Calculations on the point defect Ga_Sn (next to 3 S and 3 Te) in Sn2Pb4S3Te3 (P3m1, no. 156) (site fraction 1/6) with PET-OMat-S (machine-learned potential) yield a substitution energy of 0.3 eV.